| Formula | Symmetry | Method | Remark | Energy of mixing from MnAsO3 and NiAsO3 in the R3m structure [meV/atom] |
|---|---|---|---|---|
| rhombohedral MnNiAs2O6 | No. 160 | GGA-PBEsol | doubtful: the cell and its end members may not have kept one structure | -40.32 |